First-principles data

Crystal; Space group; Method; Result
tetragonal MgCo4Ge6; #121; r2SCAN; "Vzz(Mg) 1.70 ×10²¹ V/m²; electric field gradient asymmetry η at the magnesium nucleus 0.00; Mg quadrupolar coupling constant CQ (absolute value) 8.20 MHz; highest nuclear quadrupole resonance frequency of magnesium 2.46 MHz; Vzz(Co) -3.29 ×10²¹ V/m²; electric field gradient asymmetry η at the cobalt nucleus 0.47"
Sc4In; I4/m; r2SCAN; "avg. Bader charge (Sc) 0.65 e; avg. Bader charge (In) -2.27 e"
tetragonal LaFe9Si4; #140; r2SCAN; "ρλ along the worst axis 20.6 ×10⁻¹⁶ Ω m²; current spin polarisation P 59 %"
orthorhombic LaMgFe2Al7; #55; r2SCAN; "modulus of elasticity in shear 64.5 GPa; Young's modulus E 155 GPa; negative ratio of transverse to axial strain 0.20; D_calc 4.07 g/cm³; B 86.8 GPa; universal anisotropy index A^U 0.25"
Sc4Te5S; C2/m; r2SCAN+rVV10; "C11 98.5 GPa; C12 22.8 GPa; C13 22.5 GPa; C22 77.4 GPa; C23 26.3 GPa; C33 68.6 GPa"
YCuOS; P4/nmm; r2SCAN; "bulk/shear modulus ratio 2.34; longitudinal sound velocity vL 5.33 km/s; shear wave velocity 2.78 km/s; average speed of sound 3.11 km/s; ΘD 375 K; κL,min 0.99 W m-1 K-1"
hexagonal Sc3Pd2Ag3; #189; r2SCAN; "real permittivity ε′ at 633 nm -5.5; imaginary permittivity ε″ at 633 nm 14"
tetragonal Ba2Pt3InGa4; #115; r2SCAN; "In quadrupolar coupling constant CQ (absolute value) 150 MHz; highest nuclear quadrupole resonance frequency of indium 25.0 MHz"
triclinic Ag3Mn(PO4)2; #2; r2SCAN+U shifted to the HSE06 gap; "computed excess of the optical onset over the energy gap 0.05 eV; photon energy at which the direct absorption coefficient reaches 10 μm⁻¹ 2.91 eV; linear absorption coefficient (direct transitions, 589 nm) 0.00 per μm; ideal solar conversion efficiency of a 0.5 micron thick PV cell without phonon-assisted absorption 8.0 %"
rhombohedral Sc4NiPt2Zn; #166; r2SCAN; computed band gap 0.00 eV
SrLaNi2As2; P-3m1; r2SCAN; "Vzz(Sr) -3.47 ×10²¹ V/m²; electric field gradient asymmetry η at the strontium nucleus 0.00; Sr quadrupolar coupling constant CQ (absolute value) 25.6 MHz; highest nuclear quadrupole resonance frequency of strontium 4.27 MHz; Vzz(La) -4.70 ×10²¹ V/m²; electric field gradient asymmetry η at the lanthanum nucleus 0.00"
Ba2CrTiO6; I4/mmm; r2SCAN+U; volume per atom 12.4 Å3/atom